With r2SCAN with semicore states, we obtain for an In atom (bonded to 5 O at 2.05 to 2.23 Å) in low-density non-crystalline InGaZnO4 (mass density 5.24 g/cm³) (defect-free, quenched sample 3) (remark: such values missed their lab check, which had only other elements; a learned potential made the glass) a ¹¹⁵In NMR quadrupolar coupling parameter C_Q of -289 MHz.